Simulation summary

crystal  system  method  remark  C_Q (e²qQ/h) of ¹⁷O [MHz]
InGaZnO4 in a low-density amorphous state at 5.24 g/cm³  O atom (bonded to 1 In and 2 Zn; 2.50 Å from the defect) at interstitial H (charge -1; as H on metal; nearest metals Zn at 1.7 Å, Zn at 1.8 Å, Zn at 2.9 Å, In at 3.0 Å and Ga at 3.6 Å)  HSE06 on r2SCAN geometries  such values missed their lab check; a learned potential made the glass; usually not the lowest form at this charge; includes a lasting rearrangement of the glass  5.17